Relaxed structures from a DFT study of an O vacancy near the interface of Al2O3 on Al0.25Ga0.75N(0001)

They can include metastable forms and reference structures, such as a clean host or a free molecule. Learned potentials proposed many of the starting structures, and made any amorphous part.

A reaction's end (Al71Ga56H5N75O78, charge +1), relaxed in HSE06:
285
Lattice="11.4785 0 0 -0.4415 11.47 0 -0.3357 -0.4538 23.5157" pbc="T T T"
N 3.48 0.894 0.005
N 5.569 3.192 0.036
N 8.713 2.404 0.147
N 2.524 4.01 0.11
N 10.94 4.799 0.115
N 7.838 5.513 0.067
N 0.791 10.092 0.051
N 0.346 1.689 0.192
N 4.715 6.322 0.183
N 3.958 9.327 0.233
N 6.521 0.169 0.321
N 1.728 7.087 0.276
N 10.023 7.849 0.316
N 6.908 8.6 0.319
N 9.092 10.918 0.298
Al 5.161 1.472 0.727
Ga 2.172 2.188 0.72
Ga 7.342 3.724 0.687
Ga 10.466 3.009 0.752
Ga 4.31 4.474 0.76
Ga 1.213 5.259 0.804
Ga 9.569 6.004 0.817
Ga 6.529 6.737 0.837
Al 3.474 7.582 0.848
Ga 0.346 8.355 0.848
Ga 2.553 10.633 0.75
Ga 10.94 11.347 0.79
Al 8.273 0.723 0.877
Ga 8.694 9.113 0.944
Al 5.639 9.866 0.911
N 5.161 1.403 2.669
N 2.145 2.175 2.692
N 10.505 2.975 2.702
N 7.39 3.734 2.683
N 4.306 4.503 2.716
N 3.391 7.568 2.73
N 2.543 10.672 2.708
N 10.935 11.375 2.735
N 8.232 0.685 2.755
N 1.231 5.308 2.753
N 9.603 6.02 2.766
N 6.511 6.796 2.766
N 0.382 8.311 2.786
N 8.723 9.098 2.842
N 5.642 9.903 2.777
Al 6.493 0.198 3.35
Al 3.433 0.937 3.332
Ga 0.356 1.702 3.348
Ga 5.628 3.204 3.317
Ga 2.541 3.981 3.341
Ga 8.726 2.48 3.352
Ga 10.943 4.749 3.381
Ga 7.829 5.501 3.374
Ga 4.736 6.288 3.368
Al 1.672 7.049 3.373
Ga 10.066 7.807 3.397
Ga 6.943 8.586 3.419
Ga 3.85 9.372 3.362
Ga 0.797 10.122 3.39
Ga 9.158 10.903 3.405
N 6.517 0.187 5.246
N 3.399 0.9 5.249
N 0.308 1.725 5.305
N 8.777 2.481 5.309
N 5.638 3.22 5.274
N 2.54 3.98 5.292
N 10.924 4.709 5.338
N 7.808 5.546 5.319
N 4.786 6.318 5.317
N 1.66 7.039 5.27
N 10.032 7.84 5.341
N 3.831 9.39 5.305
N 0.82 10.132 5.335
N 6.983 8.567 5.363
N 9.168 10.846 5.351
Ga 8.281 0.687 5.928
Ga 5.169 1.436 5.9
Ga 2.092 2.196 5.94
Al 10.5 2.96 5.942
Ga 7.409 3.734 5.918
Ga 4.314 4.508 5.893
Ga 1.22 5.256 5.947
Ga 9.603 6.027 5.926
Al 6.525 6.809 5.914
Ga 3.421 7.585 5.921
Ga 0.346 8.332 5.936
Al 8.731 9.09 5.934
Ga 5.626 9.875 5.917
Al 2.544 10.637 5.924
Ga 11.387 -0.076 5.961
N 4.27 4.497 7.833
N 6.531 6.809 7.8
N 8.752 9.103 7.829
N 2.565 10.611 7.824
N -0.056 -0.048 7.917
N 8.284 0.71 7.884
N 5.159 1.45 7.851
N 2.058 2.231 7.918
N 10.499 2.907 7.853
N 7.436 3.702 7.869
N 1.252 5.229 7.923
N 9.619 6.013 7.865
N 3.431 7.625 7.871
N 0.35 8.319 7.884
N 5.584 9.88 7.863
Ga 5.627 3.238 8.44
Ga 4.756 6.3 8.413
Ga 6.96 8.621 8.436
Ga 6.501 0.197 8.498
Ga 3.396 0.926 8.505
Al 0.331 1.693 8.537
Al 8.75 2.454 8.457
Al 2.572 3.973 8.477
Ga 10.91 4.719 8.499
Ga 7.84 5.524 8.463
Ga 1.678 7.054 8.506
Ga 10.059 7.797 8.498
Al 3.855 9.381 8.467
Ga 0.809 10.098 8.532
Ga 9.195 10.892 8.495
N 8.78 2.476 10.34
N 4.768 6.279 10.335
N 5.608 3.273 10.378
N 2.654 3.982 10.39
N 7.812 5.538 10.411
N 10.065 7.763 10.445
N 6.94 8.698 10.373
N 3.855 9.414 10.365
N 9.218 10.889 10.444
N 6.465 0.209 10.462
N 3.373 0.894 10.476
N 0.309 1.684 10.491
N 10.881 4.698 10.471
N 1.694 7.027 10.483
N 0.852 10.046 10.498
Ga 7.409 3.718 10.917
Ga 1.236 5.199 10.89
Ga 6.504 6.865 10.948
Ga 8.285 0.695 11.05
Ga 5.128 1.515 11.021
Al 10.462 2.933 11.036
Al 4.386 4.562 10.986
Ga 3.495 7.597 10.967
Ga 8.752 9.112 10.984
Al 5.596 9.911 10.977
Ga 2.09 2.23 11.056
Ga 9.544 6.009 11.149
Ga 0.342 8.257 11.135
Al 2.554 10.604 11.102
Ga -0.055 -0.179 11.174
H 8.328 0.738 12.591
O 1.152 4.985 12.725
O 6.594 7.331 12.722
O 5.332 9.909 12.721
O 7.35 3.37 12.754
O 4.739 4.756 12.756
O 3.876 7.469 12.777
O 9.079 8.962 12.81
O 4.755 2.013 12.851
O 10.418 2.966 12.866
O 2.592 10.795 12.9
O 1.893 2.423 12.987
O 9.018 6.111 12.987
O 0.237 7.878 13.047
O -0.232 10.731 12.986
Al 8.172 7.64 13.52
Al 5.708 3.377 13.625
Al 8.77 2.828 13.745
Al 0.529 3.538 13.655
Al 5.312 8.3 13.667
Al 3.985 6.026 13.798
Al 0.836 6.371 13.781
Al 4.166 10.752 13.82
Al 10.592 9.205 13.916
Al 3.342 2.16 13.979
Al 1.155 11.151 14.182
O 8.706 1.259 14.63
O -0.367 5.387 14.615
O 2.406 6.163 14.661
O 6.972 8.546 14.724
O 5.565 0.386 14.82
O 4.165 3.527 14.85
Al 9.333 5.69 14.765
O 4.227 9.31 14.845
O 5.078 6.775 14.941
O 3.127 0.683 14.988
O 9.554 7.596 14.994
O 0.465 0.8 15.061
O 6.71 2.889 15.085
O 9.057 3.932 15.052
O 0.763 9.646 15.126
O 9.503 10.188 15.101
Al 10.194 0.44 15.251
Al 7.065 1.061 15.438
O 0.838 3.356 15.396
O 7.531 5.801 15.472
Al 8.036 9.517 15.794
Al 6.54 7.177 15.901
Al 7.528 4.106 16.175
Al 4.537 0.76 16.35
Al -0.13 4.734 16.325
Al 2.35 6.329 16.433
O 7.272 10.953 16.408
Al 3.966 9.074 16.523
Al 0.557 1.93 16.552
Al 4.37 3.857 16.59
O 2.517 8.085 16.742
O 10.328 1.272 16.774
O 9.728 5.682 16.829
Al 0.966 9.098 16.774
O 0.742 6.115 16.904
Al 9.632 7.456 16.904
O 6.18 1.308 17.039
O 7.945 8.146 16.965
O 3.835 2.263 17.138
O 5.95 4.427 17.218
O 5.392 8.066 17.17
O 3.301 5.122 17.309
O 10.784 8.764 17.301
O 3.948 10.668 17.3
H 6.103 8.62 17.542
O -0.209 3.402 17.552
O 8.492 3.685 17.68
Al 7.185 0.247 17.936
Al 9.625 2.368 17.949
O 1.509 1.327 18.004
O 1.556 9.797 18.353
O 8.506 1.08 18.628
Al 9.083 5.229 18.556
Al 3.249 2.237 18.806
O 9.714 7.121 18.869
Al 5.895 4.568 19.03
Al 10.243 9.173 18.99
Al 1.494 -0.096 19.095
O 5.908 10.692 19.097
O 2.101 3.602 19.217
Al 2.946 5.227 19.237
Al 4.093 10.591 19.22
O -0.668 10.894 19.18
Al 0.273 3.36 19.335
O 4.69 5.969 19.334
O 3.745 8.747 19.292
O 8.628 9.938 19.254
O 1.693 6.564 19.365
Al 5.163 7.66 19.423
O 3.394 0.531 19.472
O 10.556 2.049 19.489
O 4.77 3.238 19.519
O 10.64 4.841 19.489
Al 1.941 8.366 19.52
Al 9.827 0.377 19.572
O 7.523 5.154 19.573
Al -0.183 6.565 19.686
Al 7.028 9.411 19.678
O 0.117 8.42 19.96
O 1.574 -0.353 21.004
O 6.696 2.006 21.207
O 0.537 3.536 21.217
O 3.049 5.052 21.169
O 3.986 10.559 21.198
O 9.244 0.51 21.283
O 2.055 8.585 21.344
O 3.397 2.215 21.416
Al 5.211 2.859 21.407
O 5.795 4.675 21.43
O 10.776 6.281 21.447
Al 3.166 0.391 21.537
O 8.914 3.771 21.472
Al 7.577 5.045 21.517
O 4.921 7.585 21.469
O 7.191 9.584 21.468
O 7.955 6.886 21.578
O 10.002 9.188 21.609
Al 0.464 9.513 21.619
Al 2.23 3.566 21.741
Al 10.577 4.46 21.716
Al 8.307 2.035 21.768
Al 4.479 5.791 21.846
Al 3.659 8.968 21.896
Al 9.609 7.462 22.005
Al 6.652 8.01 22.022
Al 8.704 10.369 21.985
H 0.004 1.219 22.689
H 6.196 -0.309 22.813
H 1.366 6.656 22.773
